Computed values

| Formula | Symmetry | Case | Theory | Remark | Energy of formation [eV] |
|---|---|---|---|---|---|
| tin platinum selenide SnPt$_{3}$Se$_{8}$ | C2/m | neutral interstitial fluorine, 24-atom cell, μ$_{i}$ = μ$_{i}$(pure element) | PET-MAD-S 1.6 (machine-learned potential) | doubtful: it includes the strain energy of another functional's geometry | -1.18 |
| beta-potassium silanide | Pnma | neutral silicon-site vacancy, 40-atom cell, μ$_{i}$ = μ$_{i}$(pure element) | HSE06 | - | 1.08 |
| calcium tin sulfide Ca$_{2}$SnS$_{4}$ | Ama2 | neutral tin-site vacancy, 28-atom cell, μ$_{i}$ = μ$_{i}$(pure element) | r²SCAN+rVV10 | - | 3.79 |
| intermetallic Ba$_{2}$InGa$_{7}$ | P$\bar{4}$m2 | neutral gallium-site vacancy (site 4 of 5), 30-atom cell, μ$_{i}$ = μ$_{i}$(pure element) | PET-OMat-S (machine-learned potential) | - | 1.18 |
| intermetallic NbRu$_{2}$Cu | P4/mmm | neutral ruthenium-site vacancy, 32-atom cell, μ$_{i}$ = μ$_{i}$(pure element) | PBEsol | - | 1.58 |
| intermetallic Sr$_{3}$Zn$_{8}$Ga$_{3}$ | C2/m | neutral interstitial boron, 28-atom cell, μ$_{i}$ = μ$_{i}$(pure element) | r2SCAN | - | 0.31 |
| Mg2Co3Ga | R-3m | neutral Co vacancy, 24-atom cell, from the pure elements | PBEsol | - | 1.25 |
| intermetallic ZrCu$_{5}$Al$_{7}$ | C2 | neutral aluminum-site vacancy (next to 5 Al, 5 Cu and 2 Zr), 26-atom cell, μ$_{i}$ = μ$_{i}$(pure element) | MACE-MPA-0 (machine-learned potential) | - | 1.35 |
| intermetallic Hf$_{5}$IrNi$_{2}$ | Fmmm | neutral nickel-on-hafnium antisite defect (15-fold site), 32-atom cell, μ$_{i}$ = μ$_{i}$(pure element) | PET-OMat-S (machine-learned potential) | - | 0.69 |
| intermetallic Ba$_{2}$Pd$_{3}$Ga$_{4}$Sn | C222 | neutral gallium-site vacancy (site 1 of 3), 30-atom cell, μ$_{i}$ = μ$_{i}$(pure element) | MACE-MPA-0 (machine-learned potential) | - | 1.30 |
| palladium silver boride Pd$_{6}$Ag$_{2}$B | Fm$\bar{3}$m | neutral boron-site vacancy, 36-atom cell, μ$_{i}$ = μ$_{i}$(pure element) | vdW-DF3-opt2 | doubtful: it includes the strain energy of another functional's geometry | 1.38 |
| intermetallic Ti$_{2}$Ru$_{3}$RhAl$_{2}$ | Pmm2 | neutral rhodium-site vacancy, 32-atom cell, μ$_{i}$ = μ$_{i}$(pure element) | BLYP | doubtful: it includes the strain energy of another functional's geometry | 1.99 |